First-principles data

crystal; symmetry; functional; result; experiment
tetragonal Ca4Sn9Te13; I4/m; r²SCAN; "density 5.65 g/cm³; energy above competing phases 18 meV/atom; cohesive energy 3.33 eV/atom"; -
orthorhombic CaCo2O4; Pnma; r²SCAN+U; "density 5.64 g/cm³; energy above competing phases 39 meV/atom"; -
monoclinic Ba4Mn3Hf(PO4)8; C2/m; r²SCAN+U; "density 4.23 g/cm³; energy above competing phases 8 meV/atom"; -
rhombohedral CdZnTe2; R3m; r²SCAN+rVV10; "density 5.74 g/cm³; energy above competing phases 21 meV/atom; cohesive energy 2.51 eV/atom"; -
Ba6ZrO8; Fm-3m; r²SCAN; "density 5.54 g/cm³; energy above competing phases 57 meV/atom; cohesive energy 5.70 eV/atom"; -
orthorhombic Ta7Sb2Se; Pmm2; r²SCAN; "density 13.58 g/cm³; energy above competing phases 156 meV/atom; cohesive energy 6.46 eV/atom; states at Fermi level 0.54 per eV per atom"; -
monoclinic Si2O3S; C2/m; r²SCAN+rVV10; "density 1.47 g/cm³; energy above competing phases 132 meV/atom; cohesive energy 5.89 eV/atom"; -
Li3Ta3O8; R-3m; r²SCAN; "density 7.32 g/cm³; energy above competing phases 163 meV/atom; cohesive energy 6.32 eV/atom; states at Fermi level 0.27 per eV per atom"; -
trigonal Hf2Pb2B; P-3m1; r²SCAN; "density 11.31 g/cm³; cohesive energy 5.16 eV/atom; states at Fermi level 0.712 per eV per atom"; -
triclinic YAlBr6; P-1; r²SCAN; "density 3.03 g/cm³; energy above competing phases 6 meV/atom; cohesive energy 3.66 eV/atom"; -
orthorhombic NbRuSi2; Pnma; LDA; "density 7.49 g/cm³; energy above competing phases 3 meV/atom; states at Fermi level 0.37 per eV per atom"; -
triclinic K2MoSi3O9; P-1; r²SCAN+U; "density 3.26 g/cm³; energy above competing phases -29 meV/atom"; -
monoclinic CaBi4O9; P2/c; r²SCAN; "density 8.23 g/cm³; energy above competing phases 26 meV/atom; cohesive energy 4.04 eV/atom"; -
monoclinic Pd3B; C2/m; r²SCAN; "density 10.31 g/cm³; energy above competing phases 20 meV/atom; cohesive energy 4.87 eV/atom; states at Fermi level 0.33 per eV per atom"; Pd3B (Pnma): density 10.925 g/cm³ (X-ray)
rhombohedral Sn2TeSe; R-3m; r²SCAN+rVV10; "density 6.33 g/cm³; cohesive energy 3.38 eV/atom; states at Fermi level 0.006 per eV per atom"; -
orthorhombic InRh3Te2S3; P212121; r²SCAN+rVV10; "density 7.70 g/cm³; energy above competing phases 53 meV/atom; cohesive energy 4.37 eV/atom"; -
orthorhombic CaHf2O5; Cmcm; r²SCAN; "density 6.85 g/cm³; energy above competing phases 50 meV/atom; cohesive energy 7.31 eV/atom"; -
triclinic Ga27As25N2; P1; r²SCAN; "density 5.37 g/cm³; energy above competing phases 58 meV/atom; cohesive energy 3.34 eV/atom"; -
monoclinic SbP9; P21/m; r²SCAN+rVV10; "density 2.89 g/cm³; energy above competing phases 15 meV/atom; cohesive energy 3.47 eV/atom"; -
tetragonal MgCoSi; P4/nmm; r²SCAN; "density 4.26 g/cm³; energy above competing phases 1 meV/atom; cohesive energy 4.02 eV/atom; states at Fermi level 0.39 per eV per atom"; -
hexagonal TaW3N6; P63/mcm; r²SCAN; "density 12.14 g/cm³; energy above competing phases -33 meV/atom; cohesive energy 6.84 eV/atom; states at Fermi level 0.15 per eV per atom"; -
Mg2SnTe3; P63/mmc; r²SCAN+rVV10; "density 5.38 g/cm³; energy above competing phases 57 meV/atom; cohesive energy 3.16 eV/atom"; -
orthorhombic GeTa2Te4; Pnnm; r²SCAN+rVV10; "density 8.67 g/cm³; energy above competing phases 231 meV/atom; cohesive energy 4.59 eV/atom"; -
γ-TiAl; P4/mmm; r²SCAN; "density 3.86 g/cm³; energy above competing phases -21 meV/atom; cohesive energy 4.58 eV/atom; states at Fermi level 0.75 per eV per atom"; "TiAl (L1_0, P4/mmm): cohesive energy 4.51 eV per atom; TiAl (γ, tetragonal, P4/mmm): density 3.84 g/cm³"
tetragonal ZrTc4Ge2; P42/mnm; r²SCAN; "density 9.45 g/cm³; cohesive energy 5.87 eV/atom; states at Fermi level 0.529 per eV per atom"; -
tetragonal Cd14TiTe16; P-42m; r²SCAN+rVV10; "density 5.67 g/cm³; energy above competing phases 37 meV/atom; cohesive energy 2.56 eV/atom"; -
monoclinic LaIr3O6; C2/m; r²SCAN; "density 9.83 g/cm³; energy above competing phases 182 meV/atom; cohesive energy 5.63 eV/atom"; -
LaGd; P63/mmc; r²SCAN; "density 6.85 g/cm³; cohesive energy 3.99 eV/atom; states at Fermi level 1.00 per eV per atom"; -
orthorhombic dibarium titanate; Fmm2; r²SCAN; "density 5.96 g/cm³; energy above competing phases 15 meV/atom; cohesive energy 6.15 eV/atom"; Ba2TiO4 (P21/c): density 5.3 g/cm³ (pycnometric)
triclinic Li11Mg2Ga5Al6O24; P1; r²SCAN; "density 3.36 g/cm³; energy above competing phases 26 meV/atom; cohesive energy 5.23 eV/atom"; -
orthorhombic LiZnSnSbO6; Pnn2; r²SCAN+rVV10; "density 6.08 g/cm³; energy above competing phases 14 meV/atom; cohesive energy 4.53 eV/atom"; -
monoclinic Ta7Se2S; C2/m; r²SCAN+rVV10; "density 13.44 g/cm³; energy above competing phases 55 meV/atom; cohesive energy 7.18 eV/atom; states at Fermi level 0.45 per eV per atom"; -